At the r2SCAN meta-GGA level, a Zn atom (bonded to 3 O; to 4 O without the defect; 2.12 Å from the defect) at an O vacancy (charge 0; the missing O was bonded to 1 In and 2 Zn; nearest metals Zn at 1.6 Å, In at 1.8 Å, Zn at 2.1 Å, Zn at 3.8 Å and In at 4.0 Å) in amorphous InGaZnO4 of low density (5.24 g/cm³) (remark: such values missed their lab check; a learned potential made the glass) shows a quadrupole coupling C_Q of ⁶⁷Zn of 34.1 MHz and a field-gradient asymmetry η of 0.55.